With r2SCAN+rVV10, we obtain for the band of the Si-O stretch of OH bonded to Hf and Si (one mode per cell) at the reacting site after the step O-H* + Hf(NEt2)4 → O-Hf(NEt2)3* + HNEt2 on α-cristobalite SiO2(101) with 4.9 single silanols per nm² (1.6 nm² cell) (remark: such values missed their lab check in r2SCAN+rVV10; the product may have lower forms) a vibrational frequency in the harmonic approximation of 875 1/cm and a harmonic wavenumber with deuterium substituted for hydrogen of 874 1/cm.

Calculations on the band of the bend of CH bonded to two C and Ru (mixed with the C-C stretch of CH bonded to two C and Ru; wag of CH2 bonded to two C; the highest in wavenumber of 7 such; 2 modes per cell) at the reacting site after the step Ru(chd)(CO)3 → Ru(chd)(CO)2* + CO (chd = 1,3-cyclohexadiene) on hydroxylated α-Al2O3(0001), with 15.3 bridging OH per nm² (1.4 nm² cell) with r2SCAN+rVV10 (remark: such values missed their lab check in r2SCAN+rVV10; the product may have lower forms) yield an intensity-weighted harmonic frequency ΣI_iω_i/ΣI_i of 1427 1/cm.

Calculations on the band of the antisymmetric Hf-N stretch of N bonded to two C and Hf (mixed with the rock of CH3 bonded to N; symmetric N-C stretch of CH3 bonded to N; 2 modes per cell) at the reacting site after the step Ge-H* + Hf(NMe2)4 → Ge-Hf(NMe2)3* + HNMe2 on fully H-covered Ge(111) surface (one terminal H per first-layer Ge) (cell area 1.2 nm²) with r2SCAN+rVV10 (remark: the product may have lower forms) yield an intensity-weighted harmonic frequency ΣI_iω_i/ΣI_i of 543 1/cm and a harmonic wavenumber with deuterium substituted for hydrogen of 482 1/cm.

Calculations on the band of the O-H stretch of weakly hydrogen-bonded OH bonded to Si (one mode per cell) at the reacting site after the step O-H* + HfCl4 → O-HfCl3* + HCl on Si(111), with one OH on each top Si atom (1.2 nm² cell) with rev-vdW-DF2 (remark: an idealized termination; the product may have lower forms) yield a vibrational frequency in the harmonic approximation of 3456 1/cm.